TASK gives interstitial O near the interface of Al2O3 on cation-terminated In0.5Ga0.5As(001) (0.8 Å into the In0.5Ga0.5As from interface 2, the lower cation-terminated (001) face of In0.5Ga0.5As against Al2O3, bonded to 1 As + 1 In at charge 0, bonded to 1 Ga + 2 In at charge -2) (remark: one site in one model; one charge is only metastable; the same calculation in HSE06 missed its lab check) a trap energy ET − EV for the 0/-1 transition, with respect to the In0.5Ga0.5As valence band of 1.60 eV and a trap energy ET − EV for the -1/-2 transition, with respect to the In0.5Ga0.5As valence band of -0.22 eV.
HISS gives an In vacancy near the interface of pseudomorphic In0.5Ga0.5As on InP(001) (5.1 Å into the In0.5Ga0.5As from interface 1, at a site bonded to 4 As) (remark: one site in one model; a metastable level in HSE06; the defect moves or rebonds away from this site; the same calculation in HSE06 missed its lab check) a trap energy ET − EV for the +3/+2 transition, with respect to the In0.5Ga0.5As valence band of 0.45 eV and a trap energy ET − EV for the 0/-1 transition, with respect to the In0.5Ga0.5As valence band of 0.24 eV.